Computed values

PBEsol predicts that Si at the Mo(110)/β-Si3N4(0001) coincidence interface (one solute atom per 1.05 nm², matched at 15:2 surface cells, rotated by 19.5°, Si3N4 strained by 3.6% and 1.5%) (remark: the same calculation in r2SCAN missed its lab check; an idealized interface, with no sites tried inside the Si3N4; the fracture surfaces are metastable) has a Rice-Wang change in the work of separation per solute atom (negative if embrittling) (solute on the Mo fracture surface) of -0.59 eV.

ωB97M-V//PBE0-D3(BJ) predicts that the gas-phase reaction Ti(CH3)2Cp2 → Ti(CH2)Cp2 + CH4 (remark: not checked against measurements) has a reaction enthalpy at 298 K of 89.6 kJ/mol.